Calculated properties

Q: What does SCAN give for N substituting for Se (N_{Se}) (site 1 of 4) in trigonal W₂CrSe₄Te₂ in P3m1, trigonal (on 1 of 16 sublattice sites) (remark: doubtful: the moment doesn't fit the electron count, so bands are partly filled on this k-mesh)?
A: The net spin magnetic moment per cell is 10.62 μ_B and the largest single-site spin moment (m_max) is 3.113 μ_B.

Task: estimate the PET-OMat-S (machine-learned potential) result for Au substituting for Cu (Au_{Cu}) in Heusler CeCu₂In (on 1 of 16 sublattice sites).
Answer: substitution energy E_sub -0.67 eV

Q: What does BEEF-vdW give for the hexagonal TaNiSi (101̄0) surface in P6̄2m, hexagonal (thickness t = 10.6 Å)?
A: The DOS within ~0.2 eV of E_F is 0.790 states/eV per atom.

Q: What does r2SCAN give for a neutral H interstitial in Ta6WC7 in P-1 (42-atom cell, from the pure elements)?
A: The defect formation energy is 1.97 eV.